Within PBEsol ΔSCF on r2SCAN+rVV10 geometries, an F atom (in F2Si; bonded to Si; one of 2 alike) of reacted SiF2 (turned into ClF2Si (with Cl from the slab, on Si)) on Cl-terminated Si(100)-(2×1) (one Cl per dimer atom) (surface concentration Γ = 0.85 nm⁻²) (remark: its lab check passed, but had no case like this; other products may be lower) is found to have a core-level F 1s binding energy (from the vacuum level of the adsorbate-free surface, calibrated to one measured line) of 691.63 eV.

Within PBEsol ΔSCF on r2SCAN+rVV10 geometries, an F atom (bonded to Hf of the surface) of intact adsorbed ClF3 on am-HfO2 with a surface F concentration of 6.7 at./nm² (surface concentration Γ = 0.84 nm⁻²) (remark: its lab check passed, but had no case like this; one small patch, and a learned potential made the glass; the surface is metastable, as it has a lower form; partly dissociated, with a bond stretched by over 18%; at best metastable, as a reacted form is lower) is found to have a core-level F 1s binding energy (from the vacuum level of the adsorbate-free surface, calibrated to one measured line) of 689.70 eV.

An F atom (in F4W; bonded to W; one of 2 alike) of the adsorbed product of the step WF5* → WF4* + F* (earlier: WF6 dissociates at its bond to F) on bare Co(0001) (coverage 1.19 per nm²) was studied in r2SCAN ΔSCF on r2SCAN+rVV10 geometries (remark: its lab check passed, but had no case like this; the product may have lower forms), where its core-level F 1s binding energy (from the Fermi level, calibrated to one measured line) equals 684.53 eV.

An F atom (bonded to 2 In of the surface) of reacted SiF4 (split into F3Si (on O) and F (on In)) on bare bixbyite In2O3(111) (coverage 0.56 per nm²) was studied in HSE06 ΔSCF on r2SCAN+rVV10 geometries (remark: its lab check passed, but had no case like this; other products may be lower), where its core-level F 1s binding energy (from the vacuum level of the adsorbate-free surface, calibrated to one measured line) equals 688.56 eV.

An F atom (bonded to Al of the surface) of reacted F2 (split into 2 × F (on Al)) on clean AlN(10-10) surface (surface concentration Γ = 1.08 nm⁻²) was studied in HSE06 ΔSCF on r2SCAN+rVV10 geometries (remark: its lab check passed, but had no case like this; other products may be lower), where its core-level F 1s binding energy (from the vacuum level of the adsorbate-free surface, calibrated to one measured line) equals 689.10 eV.

Within RPBE ΔSCF on r2SCAN+rVV10 geometries, an F atom (bonded to H, and to W of the surface) of intact adsorbed HF on pristine tungsten (110) substrate (surface concentration Γ = 0.88 nm⁻²) (remark: its lab check passed, but had no case like this; at best metastable, as a reacted form is lower) is found to have a core-level F 1s binding energy (from the Fermi level, calibrated to one measured line) of 686.16 eV.

An F atom (in F4Mo; bonded to Mo, and to Al of the surface; one of 3 alike) of reacted MoF6 (split into F4Mo (on Al) and 2 × F (on Al)) on bare Al(111) (coverage 0.91 per nm²) was studied in RPBE ΔSCF on r2SCAN+rVV10 geometries (remark: its lab check passed, but had no case like this; other products may be lower), where its core-level F 1s binding energy (from the Fermi level, calibrated to one measured line) equals 685.03 eV.

Within r2SCAN ΔSCF on HSE06 geometries, an added F atom (bonded to 2 Al at 1.89 to 1.91 Å with an angle of 135°; 0.7 Å into the amorphous Al2O3 from the interface) at an O vacancy with added F (charge +1; 0.7 Å into the amorphous Al2O3 from the interface) in a stack of amorphous Al2O3 on amorphous InGaZnO4 (remark: atoms' shifts narrowly missed their lab check; one small model of the interface; includes a wider rearrangement of the stack) is found to have a core-level F 1s binding energy (on a scale that puts the mean O 1s line of the amorphous Al2O3 at 531 eV, calibrated to one measured line of each element) of 686.03 eV.